DFT results

crystal & symmetry & case & theory & remark & result \\
\hline
niobium boride Nb3B4 & Immm, No. 71 & single-crystalline, (101) top surface, in-plane current with I ⟂ [010], specularity parameter p = 0 at all surfaces & r2SCAN + a Boltzmann size-effect model & not checked against measurements; its bulk resistivity comes from a calculation that missed its lab check & 295 K resistivity of a 5 nm-thick film 23.3 μΩ-cm; 295 K resistivity of a 10 nm-thick film 17.3 μΩ-cm; 295 K resistivity of a 20 nm-thick film 14.2 μΩ-cm \\
YCoSi2 & Cmcm & averaged over orientations, single crystal with fully diffuse surfaces & r2SCAN+SOC + a Boltzmann size-effect model & not checked against measurements; its bulk resistivity comes from a calculation that missed its lab check & 295 K resistivity of a 5 nm-thick film 56.8 μΩ-cm; 295 K resistivity of a 10 nm-thick film 46.9 μΩ-cm; 295 K resistivity of a 20 nm-thick film 41.9 μΩ-cm; 295 K resistivity of a 50 nm-thick film 39.2 μΩ-cm \\